Computed values

[r2SCAN+U] MgNiP2O7 (space group P-1): rate of change of the band gap with pressure = 9.9 meV/GPa, calculated volume deformation potential of the band gap a_V = -1.13 eV, calculated derivative of the smallest direct gap with respect to ln V = -1.16 eV, slope of ln(magnetic moment) vs. ln(volume) = 0.03, bulk modulus −V(∂P/∂V) = 114 GPa
[r2SCAN] ordered Ga1.5Al0.5O3 (space group R-3): rate of change of the band gap with pressure = 47.0 meV/GPa, calculated volume deformation potential of the band gap a_V = -11.3 eV, calculated derivative of the smallest direct gap with respect to ln V = -11.6 eV, bulk modulus −V(∂P/∂V) = 240 GPa